Calculated properties

MgCdTe2 (Cm) by BLYP (remark: doubtful: it includes the strain energy of another functional's geometry) -> formation energy from the elements -0.78 eV per atom
Sn3PtS4Se4 (P3m1), Ga replacing Sn (site 1 of 3), 1/9 substitution by SG4 (remark: doubtful: it includes the strain energy of another functional's geometry) -> substitution energy 0.35 eV
intermetallic BaAu5 (P6/mmm), (10-10) face, 12.0 Å thick film by r2SCAN+rVV10 (remark: doubtful: it includes the strain energy of another functional's geometry) -> γ_surf 1.22 J m⁻²
Ba2AlSiP (P21/m), (010) surface, 17.3 Å film by LDA -> valence band maximum below the vacuum level 3.14 eV
Ga4Al2P3Sb3 (Pm), B replacing Ga (next to 1 P and 3 Sb), 1/8 substitution by PBEsol+D3(BJ) -> calculated E_LUMO − E_HOMO 0.050 eV
intermetallic HfRhCuAl (F-43m) by PBEsol -> formation energy from the elements -0.63 eV per atom
1T-HfS2, Cu replacing Hf, 1/9 substitution by r²SCAN (remark: doubtful: it includes the strain energy of another functional's geometry) -> substitution energy 7.13 eV
intermetallic Ca3InGa, (001) film, thickness ≈ 8 Å, indexed as {110} in the underlying tetragonal cell, Li substituted for the outermost Ca by PBEsol -> density of states within about 0.2 eV of the Fermi energy 0.535 states/eV per atom